Q: What does r²SCAN+U give for BaCuNiF7 [C2, monoclinic]?
A: The shear modulus is 33.9 GPa, the Young's modulus is 87.5 GPa, the Poisson ratio is 0.29, the density is 5.12 g/cm³, the hydrostatic bulk modulus is 69.4 GPa and the universal anisotropy index is 0.43.

Task: estimate the DFT-r2SCAN result for SrGa2S4 [I422, tetragonal].
Answer: shear modulus 24.4 GPa, Young's modulus 60.5 GPa, Poisson ratio 0.24, density 3.54 g/cm³, hydrostatic bulk modulus 37.3 GPa and universal anisotropy index 0.58

Q: What does DFT-r2SCAN give for Sr2Zn2Si [C2/m, monoclinic]?
A: The shear modulus is 25.5 GPa, the Young's modulus is 63.0 GPa, the Poisson ratio is 0.23, the density is 4.17 g/cm³, the hydrostatic bulk modulus is 38.9 GPa and the universal anisotropy index is 0.56.

Task: estimate the DFT-r2SCAN result for MnRh3Ga4 [P4/mmm].
Answer: shear modulus 67.0 GPa, Young's modulus 177 GPa, Poisson ratio 0.32, density 9.76 g/cm³, hydrostatic bulk modulus 162 GPa and universal anisotropy index 0.68

Task: estimate the DFT-r2SCAN result for IrPdZn6 [Pmm2, orthorhombic].
Answer: shear modulus 47.5 GPa, Young's modulus 128 GPa, Poisson ratio 0.35, density 10.4 g/cm³, hydrostatic bulk modulus 141 GPa and universal anisotropy index 0.71

Task: estimate the DFT-r2SCAN result for YScSn [I4/mmm, tetragonal].
Answer: shear modulus 42.1 GPa, Young's modulus 105 GPa, Poisson ratio 0.24, density 5.25 g/cm³, hydrostatic bulk modulus 67.5 GPa and universal anisotropy index 0.30

Q: What does DFT-r2SCAN give for LaYAg2 [P4/mmm, tetragonal]?
A: The shear modulus is 21.3 GPa, the Young's modulus is 57.3 GPa, the Poisson ratio is 0.35, the density is 7.18 g/cm³, the hydrostatic bulk modulus is 62.5 GPa and the universal anisotropy index is 0.51.

Task: estimate the DFT-r2SCAN result for RuSbAs [Pmn21].
Answer: shear modulus 99.9 GPa, Young's modulus 243 GPa, Poisson ratio 0.21, density 8.61 g/cm³, hydrostatic bulk modulus 140 GPa and universal anisotropy index 0.49
In experiments on RuSbAs (loellingite, Pnnm), the density is 8.45 g/cm³ (298 K).

Task: estimate the DFT-r2SCAN result for SrPt2CuSi2 [P-3m1, trigonal].
Answer: shear modulus 35.1 GPa, Young's modulus 95.2 GPa, Poisson ratio 0.36, density 9.10 g/cm³, hydrostatic bulk modulus 106 GPa and universal anisotropy index 3.2

Task: estimate the DFT-r2SCAN result for Y4Cu6MnS10 [P-1, triclinic].
Answer: shear modulus 40.0 GPa, Young's modulus 104 GPa, Poisson ratio 0.31, density 4.93 g/cm³, hydrostatic bulk modulus 88.6 GPa and universal anisotropy index 0.24

Q: What does DFT-r2SCAN give for TaNb14Pd [Cmmm, orthorhombic]?
A: The shear modulus is 40.5 GPa, the Young's modulus is 113 GPa, the Poisson ratio is 0.40, the density is 9.28 g/cm³, the hydrostatic bulk modulus is 180 GPa and the universal anisotropy index is 0.74.

Task: estimate the DFT-r2SCAN result for SrCu3Sn4O12 [Im-3, cubic].
Answer: shear modulus 98.0 GPa, Young's modulus 252 GPa, Poisson ratio 0.29, density 6.89 g/cm³, hydrostatic bulk modulus 199 GPa and universal anisotropy index 0.10

Task: estimate the DFT-r2SCAN result for Ca2HfZrP4 [P2/m, monoclinic].
Answer: shear modulus 60.7 GPa, Young's modulus 148 GPa, Poisson ratio 0.22, density 4.66 g/cm³, hydrostatic bulk modulus 86.8 GPa and universal anisotropy index 0.48

Task: estimate the DFT-r2SCAN result for NaCdP [Pnma, orthorhombic].
Answer: shear modulus 26.8 GPa, Young's modulus 68.4 GPa, Poisson ratio 0.27, density 4.41 g/cm³, hydrostatic bulk modulus 49.8 GPa and universal anisotropy index 0.34

Q: What does DFT-r2SCAN give for ZrNbPd [P4/nmm, tetragonal]?
A: The shear modulus is 50.6 GPa, the Young's modulus is 136 GPa, the Poisson ratio is 0.34, the density is 8.72 g/cm³, the hydrostatic bulk modulus is 145 GPa and the universal anisotropy index is 0.41.

Task: estimate the DFT-r2SCAN result for Y2Zn3Ga2 [C2/m].
Answer: shear modulus 52.0 GPa, Young's modulus 128 GPa, Poisson ratio 0.24, density 6.41 g/cm³, hydrostatic bulk modulus 80.8 GPa and universal anisotropy index 0.34

Task: estimate the DFT-r2SCAN result for ScHfP2 [I4_1/amd, tetragonal].
Answer: shear modulus 84.2 GPa, Young's modulus 207 GPa, Poisson ratio 0.23, density 6.51 g/cm³, hydrostatic bulk modulus 127 GPa and universal anisotropy index 0.67

Q: What does DFT-r2SCAN give for Sc4CoPd2Ag [R-3m]?
A: The shear modulus is 42.5 GPa, the Young's modulus is 112 GPa, the Poisson ratio is 0.32, the density is 6.50 g/cm³, the hydrostatic bulk modulus is 105 GPa and the universal anisotropy index is 0.04.

Q: What does DFT-r2SCAN give for Ni3Pt2Cu2 [C2/m, monoclinic]?
A: The shear modulus is 72.3 GPa, the Young's modulus is 194 GPa, the Poisson ratio is 0.34, the density is 13.4 g/cm³, the hydrostatic bulk modulus is 200 GPa and the universal anisotropy index is 1.2.

Q: What does DFT-r2SCAN give for GaPO4 [Cc, monoclinic]?
A: The shear modulus is 18.5 GPa, the Young's modulus is 48.1 GPa, the Poisson ratio is 0.30, the density is 3.41 g/cm³, the hydrostatic bulk modulus is 32.4 GPa and the universal anisotropy index is 8.3.
In experiments on GaPO4 (trigonal, P3121), the density is 3.567 g/cm³.

Q: What does DFT-r2SCAN give for MgZrRhIr [F-43m]?
A: The shear modulus is 82.2 GPa, the Young's modulus is 214 GPa, the Poisson ratio is 0.30, the density is 10.5 g/cm³, the hydrostatic bulk modulus is 178 GPa and the universal anisotropy index is 0.06.

Q: What does r²SCAN+rVV10 give for SrAuSb [P6_3/mmc, hexagonal]?
A: The shear modulus is 32.8 GPa, the Young's modulus is 82.7 GPa, the Poisson ratio is 0.26, the density is 8.13 g/cm³, the hydrostatic bulk modulus is 51.7 GPa and the universal anisotropy index is 0.58.

Task: estimate the r²SCAN+rVV10 result for C6H7O2P [Pna2_1, orthorhombic].
Answer: shear modulus 5.5 GPa, Young's modulus 14.4 GPa, Poisson ratio 0.30, density 1.55 g/cm³, hydrostatic bulk modulus 11.9 GPa and universal anisotropy index 2.9

Task: estimate the DFT-r2SCAN result for CdHPO3 [R-3, rhombohedral].
Answer: shear modulus 24.1 GPa, Young's modulus 64.6 GPa, Poisson ratio 0.34, density 4.29 g/cm³, hydrostatic bulk modulus 67.4 GPa and universal anisotropy index 0.60